[r2SCAN ΔSCF on r2SCAN+rVV10 geometries] Si0.5Ge0.5(100), with OH on each dimer's Si and H on its Ge, on alternate sides of the row, Cl atom (in Cl2HMoO2; bonded to Mo; accepting an H bond from O; one of 2 alike) of reacted MoO2Cl2 (split into Cl2MoO (on Ge and H) and O (on Ge and Si)), coverage 0.82 per nm² (remark: its lab check passed, but had no case like this; one random arrangement of the alloy; other products may be lower): E_B(Cl 2p3/2) (adsorbate-free surface E_vac = 0, calibrated to one experimental line) = 202.49 eV
[RPBE ΔSCF on r2SCAN+rVV10 geometries] bare Mo(110) surface, Cl atom (bonded to 3 Mo of the surface) of the adsorbed product of the step BCl3 → BCl2* + Cl*, adsorbed at an areal density of 0.89/nm² (remark: its lab check passed, but had no case like this; the product may have lower forms): Cl 2p3/2 binding energy (referenced to the Fermi level, calibrated to one measured line) = 199.44 eV
[HSE06 ΔSCF on r2SCAN+rVV10 geometries] clean (100) surface of germanium with p(2×2) ordering of buckled dimers, Cl atom (bonded to Hf; one of 3 alike) of intact adsorbed HfCl4, adsorbed at an areal density of 0.78/nm² (remark: its lab check passed, but had no case like this): E_B(Cl 2p3/2) (adsorbate-free surface E_vac = 0, calibrated to one experimental line) = 203.29 eV
[r2SCAN ΔSCF on r2SCAN+rVV10 geometries] (101) face of alpha-cristobalite SiO2 carrying 4.9 hydroxyls per square nanometre as single silanols, Cl atom (in Cl3Si; bonded to Si; one of 3 alike) of the adsorbed product of the step O-SiMe3* + SiCl4 → O-SiCl3* + SiMe3Cl (earlier: SiMe3(NMe2) binds at O-H and loses NMe2 as HNMe2), adsorbed at an areal density of 0.61/nm² (remark: its lab check passed, but had no case like this; the product may have lower forms): E_B(Cl 2p3/2) (adsorbate-free surface E_vac = 0, calibrated to one experimental line) = 206.24 eV
[HSE06 ΔSCF on r2SCAN+rVV10 geometries] bare, unpassivated (-111) surface of the monoclinic polymorph of ZrO2, Cl atom (bonded to 2 Zr of the surface) of reacted Si2Cl6 (split into Cl4Si2 (on O and Zr) and 2 × Cl (on Zr)), adsorbed at an areal density of 0.75/nm² (remark: its lab check passed, but had no case like this; other products may be lower): E_B(Cl 2p3/2) (adsorbate-free surface E_vac = 0, calibrated to one experimental line) = 203.28 eV
[PBEsol ΔSCF on r2SCAN+rVV10 geometries] InGaZnO4 (amorphous, 6.9 surface OH per nm²), Cl atom (bonded to Al, and to Ga of the surface) of intact adsorbed AlCl3, adsorbed at an areal density of 0.86/nm² (remark: its lab check passed, but had no case like this; one small patch, and a learned potential made the glass; the surface is metastable, as it has a lower form; a bond of the surface opens): E_B(Cl 2p3/2) (adsorbate-free surface E_vac = 0, calibrated to one experimental line) = 203.98 eV
[PBEsol ΔSCF on r2SCAN+rVV10 geometries] gaseous niobium pentachloride (NbCl5), Cl atom (bonded to Nb; Cl-Nb 2.32 Å; one of 2 alike), molecule in vacuo (remark: its lab check passed, but lacked some of these elements): Cl 2p3/2 core ionization energy (vacuum-level reference, calibrated using one measured peak) = 205.46 eV, Cl 2p3/2 core-level shift with respect to H-bound Cl in gaseous HCl = -1.93 eV
[HSE06 ΔSCF on r2SCAN+rVV10 geometries] Al2O3 (amorphous, 7.2 surface OH per nm²), Cl atom (bonded to In; Cl-In 2.36 Å) of intact adsorbed InCl3, adsorbed at an areal density of 0.90/nm² (remark: its lab check passed, but had no case like this; one small patch, and a learned potential made the glass; the surface is metastable, as it has a lower form; a bond of the surface opens): E_B(Cl 2p3/2) (adsorbate-free surface E_vac = 0, calibrated to one experimental line) = 202.97 eV
[PBEsol ΔSCF on r2SCAN+rVV10 geometries] clean (100) surface of silicon with p(2×2) ordering of buckled dimers, Cl atom (bonded to Si of the surface; one of 3 alike) of reacted PCl3 (split into P (on Si) and 3 × Cl (on Si)), adsorbed at an areal density of 0.85/nm² (remark: its lab check passed, but had no case like this; other products may be lower): E_B(Cl 2p3/2) (adsorbate-free surface E_vac = 0, calibrated to one experimental line) = 203.96 eV
[PBEsol ΔSCF on r2SCAN+rVV10 geometries] gaseous thionyl chloride (SOCl2), Cl atom (bonded to S; one of 2 alike), molecule in vacuo: Cl 2p3/2 core ionization energy (vacuum-level reference, calibrated using one measured peak) = 206.42 eV, Cl 2p3/2 core-level shift with respect to H-bound Cl in gaseous HCl = -0.97 eV
[r2SCAN ΔSCF on r2SCAN+rVV10 geometries] clean (110)-oriented RuAl surface, Cl atom (bonded to Mo) of intact adsorbed MoOCl4, adsorbed at an areal density of 1.00/nm² (remark: its lab check passed, but had no case like this; at best metastable, as a reacted form is lower; a charge-transfer final state, so the main line may lie higher): Cl 2p3/2 binding energy (referenced to the Fermi level, calibrated to one measured line) = 197.68 eV
[HSE06 ΔSCF on r2SCAN+rVV10 geometries] hydroxylated (111) surface of MgO with a bridging OH coverage of 13.1 nm⁻², Cl atom (in Cl3Hf; bonded to Hf; accepting an H bond from O; one of 3 alike) of the adsorbed product of the step O-H* + HfCl4 → O-HfCl3* + HCl, adsorbed at an areal density of 1.09/nm² (remark: its lab check passed, but had no case like this; the product may have lower forms): E_B(Cl 2p3/2) (adsorbate-free surface E_vac = 0, calibrated to one experimental line) = 201.29 eV
[PBEsol ΔSCF on r2SCAN+rVV10 geometries] hydroxylated monoclinic HfO2(-111), with 2.3 terminal OH and 2.3 bridging OH per nm², Cl atom (in Cl3Zr; bonded to Zr) of reacted ZrCl4 (split into Cl3Zr (on Hf and O) and Cl (on Hf)), coverage 0.76 per nm² (remark: its lab check passed, but had no case like this; other products may be lower): E_B(Cl 2p3/2) (adsorbate-free surface E_vac = 0, calibrated to one experimental line) = 203.37 eV
[r2SCAN ΔSCF on r2SCAN+rVV10 geometries] bare Rh(111) surface, Cl atom (in Cl2Si; bonded to Si, and to Rh of the surface) of reacted SiH2Cl2 (split into Cl2Si (on Rh) and 2 × H (on Rh)), adsorbed at an areal density of 1.01/nm² (remark: its lab check passed, but had no case like this; other products may be lower): Cl 2p3/2 binding energy (referenced to the Fermi level, calibrated to one measured line) = 198.83 eV
[RPBE ΔSCF on r2SCAN+rVV10 geometries] bare Al(111), Cl atom (bonded to Al of the surface) of reacted SiCl4 (split into Cl3Si (on Al) and Cl (on Al)), coverage 0.91 per nm² (remark: its lab check passed, but had no case like this; other products may be lower): Cl 2p3/2 binding energy (referenced to the Fermi level, calibrated to one measured line) = 198.08 eV
[r2SCAN ΔSCF on r2SCAN+rVV10 geometries] bare NiSi (010) substrate (Pnma axes, b < a, c), Cl atom (bonded to Mo) of intact adsorbed MoCl5, adsorbed at an areal density of 0.89/nm² (remark: its lab check passed, but had no case like this; the thin slab distorts; the surface is metastable, as it has a lower form; partly dissociated, with a bond stretched by over 18%; at best metastable, as a reacted form is lower; a charge-transfer final state, so the main line may lie higher): Cl 2p3/2 binding energy (referenced to the Fermi level, calibrated to one measured line) = 197.62 eV